compound & system & functional & remark & chemical shift of the O K absorption edge onset vs. the same atom with the defect absent [eV] & ΔE$_{centroid}$ (O K-edge XAS, relative to the same atom without the defect) [eV] \\
\hline
amorphous In-Zn oxide (In:Zn = 1:3) & O atom (neighbours Zn at 1.87 Å (which has 4 O), Zn at 1.88 Å (4 O), Zn at 1.93 Å (4 O); 2.94 Å from the defect) at an O vacancy (charge 0; the missing O was bonded to 2 In and 1 Zn; nearest metals In at 2.0 Å, In at 2.1 Å, Zn at 2.6 Å, Zn at 2.8 Å and Zn at 3.4 Å) & LAK with a full core hole on r2SCAN geometries & such values missed their lab check; a learned potential made the glass; it may ionize in a larger cell & -0.20 & 0.05 \\
a-InGaO (In:Ga = 2:1) & O atom (neighbours In at 2.08 Å (which has 5 O), In at 2.09 Å (5 O), In at 2.24 Å (6 O); 2.63 Å from the defect) at an O vacancy (charge +2; the missing O was bonded to 2 In and 1 Ga; nearest metals Ga at 2.1 Å, In at 2.3 Å, In at 2.4 Å, In at 3.4 Å and In at 3.6 Å) & LAK with a full core hole on r2SCAN geometries & such values missed their lab check; a learned potential made the glass & -1.04 & -0.38 \\
a-InZnO (In:Zn = 5:1) & O atom (neighbours Zn at 2.06 Å (which has 5 O), In at 2.15 Å (5 O), In at 2.24 Å (6 O), In at 2.40 Å (5 O); 3.84 Å from the defect) at an O vacancy (charge 0; the missing O was bonded to 4 In; nearest metals In at 1.8 Å, In at 2.0 Å, In at 2.8 Å, In at 2.8 Å and In at 3.7 Å) & r2SCAN with half a core hole & such values missed their lab check; a learned potential made the glass; the structure isn't a minimum in HSE06; it may ionize in a larger cell; includes a lasting rearrangement of the glass & -0.12 & 0.32 \\
a-InZnO (In:Zn = 2:1) & O atom (neighbours In at 2.00 Å (which has 4 O), In at 2.12 Å (6 O), In at 2.16 Å (6 O); 2.0 Å from the defect) at an O vacancy (charge +2; the missing O was bonded to 3 In and 1 Zn; nearest metals In at 2.0 Å, Zn at 2.4 Å, In at 2.5 Å, In at 2.6 Å and Zn at 3.2 Å) & r2SCAN with a full core hole & such values missed their lab check; a learned potential made the glass & -0.08 & 0.03 \\
amorphous In-Ga-Zn oxide (In:Ga:Zn = 3:1:2) & O atom (neighbours Zn at 2.05 Å (which has 4 O), In at 2.08 Å (5 O), In at 2.13 Å (5 O), Zn at 2.21 Å (4 O); 2.48 Å from the defect) at an O vacancy (charge +2; the missing O was bonded to 2 In and 1 Zn; nearest metals Zn at 2.2 Å, In at 2.3 Å, In at 2.4 Å, Zn at 2.7 Å and In at 3.0 Å) & r2SCAN with half a core hole & such values missed their lab check; a learned potential made the glass; includes a lasting rearrangement of the glass & -0.17 & -0.14 \\
amorphous indium gallium zinc oxide with an atomic ratio of In:Ga:Zn = 1:4:1 & O atom (neighbours Ga at 1.85 Å (which has 4 O), Ga at 1.91 Å (5 O), Ga at 2.05 Å (5 O); 2.34 Å from the defect) at an O vacancy (charge +2; the missing O was bonded to 1 In and 2 Ga; nearest metals Ga at 2.1 Å, Ga at 2.3 Å, Ga at 2.5 Å, In at 2.9 Å and Ga at 2.9 Å) & r2SCAN with a full core hole & such values missed their lab check; a learned potential made the glass & -0.58 & -0.29 \\
a-InGaO (In:Ga = 1:1) & O atom (neighbours Ga at 1.88 Å (which has 4 O), Ga at 1.98 Å (5 O), In at 2.20 Å (5 O), In at 2.61 Å (5 O); 2.25 Å from the defect) at an O vacancy (charge 0; the missing O was bonded to 3 In and 1 Ga; nearest metals In at 1.7 Å, In at 2.0 Å, In at 2.4 Å, Ga at 2.4 Å and Ga at 3.4 Å) & LAK with a full core hole on r2SCAN geometries & such values missed their lab check; a learned potential made the glass & -0.46 & -0.58 \\
a-GaZnO (Ga:Zn = 1:2) & O atom (neighbours Ga at 1.82 Å (which has 4 O), Zn at 1.92 Å (4 O), Zn at 1.93 Å (4 O); 2.99 Å from the defect) at an O vacancy (charge 0; the missing O was bonded to 4 Zn; nearest metals Zn at 1.5 Å, Zn at 1.5 Å, Zn at 1.8 Å, Ga at 2.9 Å and Zn at 3.0 Å) & r2SCAN with a full core hole & such values missed their lab check; a learned potential made the glass & -0.45 & 0.09 \\